{"formula": "TiNiGe", "sg": "Pnma", "case": "compare: structure", "xc": "RPBE against the same structure", "RPBE energy relative to the lower-energy structure reported for its trial [meV atom⁻¹]": 11}
{"formula": "tetragonal PdBi2", "case": "compare: structure", "xc": "RPBE against the same structure", "RPBE energy relative to the lower-energy structure reported for its trial [meV atom⁻¹]": 52}
{"formula": "Te2I", "sg": "P4/nmm", "case": "compare: structure", "xc": "RPBE against the same structure", "RPBE energy relative to the lower-energy structure reported for its trial [meV atom⁻¹]": 90}